DFT-PBEsol predicts that TiGeSi in No. 43 has an E_form of -0.6 eV per atom.